First-principles data

| crystal | system | theory | remark | result |
|---|---|---|---|---|
| amorphous InGaZnO4 | O atom (neighbours Ga at 1.96 Å (which has 4 O), Ga at 2.00 Å (4 O), Ga at 2.02 Å (5 O), In at 2.17 Å (5 O); 2.41 Å from the defect) at an O vacancy (charge +2; the missing O was bonded to 1 In, 2 Ga and 1 Zn; nearest metals In at 2.3 Å, Zn at 2.3 Å, Ga at 2.4 Å, Ga at 2.7 Å and Ga at 2.9 Å) | HSE06 on r2SCAN geometries | such values missed their lab check; a learned potential made the glass; includes a lasting rearrangement of the glass | ¹⁷O NMR quadrupolar coupling parameter C_Q -2.98 MHz; quadrupolar asymmetry 0.10 |
| non-crystalline In2O3 | O atom (bonded to 4 In; 3.33 Å from the defect) at an O vacancy (charge 0; the missing O was bonded to 4 In; nearest metals In at 1.6 Å, In at 2.1 Å, In at 2.1 Å and In at 2.7 Å) | HSE06 on r2SCAN geometries | such values missed their lab check; a learned potential made the glass; it may ionize in a larger cell | ¹⁷O NMR quadrupolar coupling parameter C_Q 1.93 MHz |
| amorphous mixed oxide of indium, gallium and zinc in the atomic proportions 2:1:1 | O atom (neighbours Zn at 1.95 Å (which has 4 O), In at 2.03 Å (6 O), In at 2.06 Å (5 O); 2.58 Å from the defect) at interstitial H (charge -1; as H on metal; nearest metals Ga at 1.6 Å, In at 2.1 Å, Ga at 2.9 Å, Ga at 3.3 Å and Ga at 3.7 Å) | LAK on r2SCAN geometries | such values missed their lab check; a learned potential made the glass; usually not the lowest form at this charge; includes a lasting rearrangement of the glass | ¹⁷O NMR quadrupolar coupling parameter C_Q 4.90 MHz; quadrupolar asymmetry 0.44 |
| amorphous In-Ga-Zn oxide (In:Ga:Zn = 3:1:2) | O atom (bonded to 2 In and 1 Ga; 3.57 Å from the defect) at interstitial H (charge -1; as H on metal; nearest metals In at 1.7 Å, In at 3.1 Å, In at 3.3 Å, Ga at 3.6 Å and Zn at 3.7 Å) | r2SCAN | such values missed their lab check; a learned potential made the glass; usually not the lowest form at this charge | ¹⁷O NMR quadrupolar coupling parameter C_Q 6.11 MHz; quadrupolar asymmetry 0.19 |
| amorphous indium gallium oxide with an atomic In:Ga ratio of 1:2 | O atom (bonded to 2 In and 2 Ga at 1.96 to 2.26 Å), defect-free, quenched sample 1 | r2SCAN | such values missed their lab check; a learned potential made the glass | ¹⁷O NMR quadrupolar coupling parameter C_Q 1.18 MHz; quadrupolar asymmetry 0.65 |
| amorphous In-Ga-Zn oxide (In:Ga:Zn = 2:1:3) | O atom (bonded to 2 In and 2 Zn at 2.02 to 2.22 Å), defect-free, quenched sample 1 | HSE06 on r2SCAN geometries | such values missed their lab check; a learned potential made the glass | ¹⁷O NMR quadrupolar coupling parameter C_Q 3.21 MHz |
| amorphous indium zinc oxide with an atomic In:Zn ratio of 5:1 | O atom (bonded to 3 In and 1 Zn at 2.02 to 2.23 Å), defect-free, quenched sample 1 | LAK on r2SCAN geometries | such values missed their lab check; a learned potential made the glass | ¹⁷O NMR quadrupolar coupling parameter C_Q -1.38 MHz |
| amorphous In-Ga oxide (In:Ga = 3:1) | O atom (bonded to 2 In and 1 Ga; 3.44 Å from the defect) at an O vacancy (charge 0; the missing O was bonded to 2 In and 1 Ga; nearest metals Ga at 1.6 Å, In at 2.2 Å, In at 2.6 Å, Ga at 3.0 Å and In at 3.6 Å) | LAK on r2SCAN geometries | such values missed their lab check; a learned potential made the glass | ¹⁷O NMR quadrupolar coupling parameter C_Q 5.04 MHz |
| amorphous mixed oxide of indium, gallium and zinc in the atomic proportions 1:1:2 | O atom (bonded to 1 Ga and 3 Zn at 1.83 to 2.00 Å), defect-free, quenched sample 3 | r2SCAN | such values missed their lab check; a learned potential made the glass | ¹⁷O NMR quadrupolar coupling parameter C_Q 3.28 MHz; quadrupolar asymmetry 0.54 |
| amorphous mixed oxide of indium, gallium and zinc in the atomic proportions 2:1:2 | O atom (bonded to 2 In and 2 Zn at 1.94 to 2.20 Å), defect-free, quenched sample 3 | r2SCAN | such values missed their lab check; a learned potential made the glass | ¹⁷O NMR quadrupolar coupling parameter C_Q -0.79 MHz; quadrupolar asymmetry 0.36 |
| amorphous mixed oxide of indium, gallium and zinc in the atomic proportions 1:3:2 | O atom (bonded to 2 Ga and 1 Zn; to 1 In, 2 Ga and 1 Zn without the defect; 2.48 Å from the defect) at an O vacancy holding two H (charge 0; as two H on metals; the missing O was bonded to 2 In and 1 Ga; nearest metals In at 1.8 Å, Ga at 1.8 Å, In at 2.3 Å, Ga at 3.1 Å and Ga at 3.2 Å) | HSE06 on r2SCAN geometries | such values missed their lab check; a learned potential made the glass | ¹⁷O NMR quadrupolar coupling parameter C_Q 4.37 MHz |
| amorphous gallium zinc oxide with an atomic Ga:Zn ratio of 1:1 | O atom (bonded to 1 Ga and 3 Zn; 3.48 Å from the defect) at interstitial H (charge +1; as a hydroxyl; nearest metals Ga at 2.4 Å, Ga at 2.6 Å, Zn at 2.6 Å, Zn at 2.6 Å and Zn at 2.6 Å) | r2SCAN | such values missed their lab check; a learned potential made the glass; includes a lasting rearrangement of the glass | ¹⁷O NMR quadrupolar coupling parameter C_Q -2.51 MHz; quadrupolar asymmetry 0.76 |
| amorphous mixed oxide of indium, gallium and zinc in the atomic proportions 1:1:4 | O atom (bonded to 1 Ga and 3 Zn; 3.63 Å from the defect) at interstitial H (charge +1; as a hydroxyl; nearest metals Zn at 2.5 Å, Zn at 2.5 Å, Zn at 2.6 Å, Zn at 2.7 Å and Ga at 3.2 Å) | HSE06 on r2SCAN geometries | such values missed their lab check; a learned potential made the glass | ¹⁷O NMR quadrupolar coupling parameter C_Q 2.03 MHz |
| amorphous gallium zinc oxide with an atomic Ga:Zn ratio of 2:1 | O atom (neighbours Ga at 1.85 Å (which has 4 O), Ga at 1.92 Å (4 O), Ga at 1.96 Å (5 O); 2.21 Å from the defect) at an O vacancy (charge +2; the missing O was bonded to 3 Ga; nearest metals Ga at 2.0 Å, Ga at 2.2 Å, Ga at 2.4 Å, Zn at 3.1 Å and Ga at 3.1 Å) | LAK on r2SCAN geometries | such values missed their lab check; a learned potential made the glass | ¹⁷O NMR quadrupolar coupling parameter C_Q 5.54 MHz; quadrupolar asymmetry 0.13 |
| amorphous mixed oxide of indium, gallium and zinc in the atomic proportions 1:3:6 | O atom (bonded to 1 Ga and 2 Zn at 1.83 to 1.98 Å), defect-free, quenched sample 4 | r2SCAN | such values missed their lab check; a learned potential made the glass | ¹⁷O NMR quadrupolar coupling parameter C_Q 5.79 MHz; quadrupolar asymmetry 0.64 |
| amorphous mixed oxide of indium, gallium and zinc in the atomic proportions 2:2:1 | O atom (bonded to 1 In, 2 Ga and 1 Zn; 2.42 Å from the defect) at interstitial H (charge -1; as H on metal; nearest metals Ga at 1.7 Å, Zn at 1.7 Å, In at 3.0 Å, Ga at 3.0 Å and In at 3.2 Å) | HSE06 on r2SCAN geometries | such values missed their lab check; a learned potential made the glass; usually not the lowest form at this charge; includes a lasting rearrangement of the glass; the sign means little, as η is near 1 | ¹⁷O NMR quadrupolar coupling parameter C_Q 3.00 MHz |
| amorphous indium zinc oxide with an atomic In:Zn ratio of 1:5 | O atom (bonded to 2 In and 2 Zn; 3.02 Å from the defect) at an O vacancy holding two H (charge 0; as two H on metals; the missing O was bonded to 3 In; nearest metals In at 2.0 Å, In at 2.3 Å, In at 2.8 Å, Zn at 3.5 Å and Zn at 3.6 Å) | HSE06 on r2SCAN geometries | such values missed their lab check; a learned potential made the glass | ¹⁷O NMR quadrupolar coupling parameter C_Q -3.25 MHz |
| amorphous In-Ga-Zn oxide (In:Ga:Zn = 3:2:1) | O atom (bonded to 2 In and 2 Ga; 3.98 Å from the defect) at an O vacancy holding one H (charge -1; as H on metal; the missing O was bonded to 3 In and 1 Ga; nearest metals Ga at 1.6 Å, In at 1.7 Å, In at 2.3 Å, In at 2.5 Å and Ga at 3.7 Å) | HSE06 on r2SCAN geometries | such values missed their lab check; a learned potential made the glass; it may ionize in a larger cell; metals trap two of the electrons, and in HSE06 such forms are almost never as stable as charge +1 | ¹⁷O NMR quadrupolar coupling parameter C_Q 2.82 MHz |
| amorphous indium gallium oxide with an atomic In:Ga ratio of 1:1 | O atom (bonded to 2 In and 1 Ga; 3.66 Å from the defect) at interstitial H (charge +1; as a hydroxyl; nearest metals In at 2.6 Å, In at 2.7 Å, Ga at 2.8 Å, In at 2.8 Å and Ga at 2.9 Å) | LAK on r2SCAN geometries | such values missed their lab check; a learned potential made the glass | ¹⁷O NMR quadrupolar coupling parameter C_Q 5.23 MHz |
| amorphous mixed oxide of indium, gallium and zinc in the atomic proportions 3:1:1 | O atom (bonded to 1 In, 1 Ga and 1 Zn; 2.17 Å from the defect) at interstitial H (charge +1; as a hydroxyl; nearest metals In at 2.6 Å, Zn at 2.7 Å, In at 2.7 Å, Ga at 2.7 Å and In at 2.8 Å) | HSE06 on r2SCAN geometries | such values missed their lab check; a learned potential made the glass | ¹⁷O NMR quadrupolar coupling parameter C_Q 3.43 MHz |
| amorphous In-Zn oxide (In:Zn = 1:1) | O atom (bonded to 3 In and 1 Zn; 2.81 Å from the defect) at an O vacancy (charge 0; the missing O was bonded to 3 In and 1 Zn; nearest metals Zn at 1.8 Å, In at 2.0 Å, In at 2.5 Å, In at 2.7 Å and Zn at 2.8 Å) | HSE06 on r2SCAN geometries | such values missed their lab check; a learned potential made the glass | ¹⁷O NMR quadrupolar coupling parameter C_Q 3.38 MHz |